Simulation summary

Crystal  Space group  System  Theory  Drude plasma frequency [eV]
Nb2ON2F  Cmmm  -  r2SCAN, from the optical spectrum  4.61
Al6N5  P3m1, #156  -  r2SCAN, from the optical spectrum  3.24
Na4Li8Sn3Sb  R3m, #160  -  r2SCAN, from the optical spectrum  2.31
IrPdPt  P4/nmm, #129  -  r2SCAN+rVV10, from the optical spectrum  6.32
Na2PtIn  F-43m  -  r2SCAN, from the optical spectrum  5.86
Fe2Al3Si  Fd-3m, #227  -  r2SCAN, from the optical spectrum  1.10
SrY3Te4  P63mc  -  r2SCAN, from the optical spectrum  2.74
Zr3N2  Immm, #71  -  r2SCAN, from the optical spectrum  4.30
FeCoBe2  I4/mmm, #139  -  r2SCAN, from the optical spectrum  3.99
γ-MoC  P-6m2  wavelength: 1240, thickness: 10  r2SCAN, from the optical spectrum  4.17
LaNi2Si2  I4/mmm, #139  -  r2SCAN, from the optical spectrum  4.68
Hf4Ta3Mo4Os  R3m, #160  wavelength: 633, thickness: 10  r2SCAN, from the optical spectrum  3.54
Ca5Sm2Rh  C2/m, #12  -  r2SCAN, from the optical spectrum  2.31
Mg14GeO13  R-3m  -  r2SCAN, from the optical spectrum  3.17
Li3SnTe  P4/nmm, #129  wavelength: 555, thickness: 200  PBEsol, from the optical spectrum  4.21
SrCa2LaIr  Cmcm, #63  -  r2SCAN, from the optical spectrum  2.56